Calculated properties

We ran DD-PBE0 on Cl_O in a-InGaZnO4 (at an O site originally bonded to Ga at 1.86 Å, Zn at 1.97 Å, In at 2.21 Å) (remark: a learned potential made the glass; not checked against measurements; one site in one model; includes a lasting rearrangement of the glass) and found that its transition level below conduction band (+1/-1) is -0.33 eV.